Computed values

monoclinic Ta2Ni5 intermetallic in C2/c, neutral native Ta interstitial, 28-atom supercell / DFT (r2SCAN) / maximum displacement of a host atom from its unrelaxed position: 0.511 Å
monoclinic lead cadmium tin selenide PbCdSn2Se4 in Pm, neutral native Sn interstitial, 32-atom supercell / r2SCAN+rVV10 / maximum displacement of a host atom from its unrelaxed position: 1.210 Å